DFT results

Task: estimate the r2SCAN result for W2TaN (P4/nmm, tetragonal).
Answer: formation enthalpy -0.6 eV per atom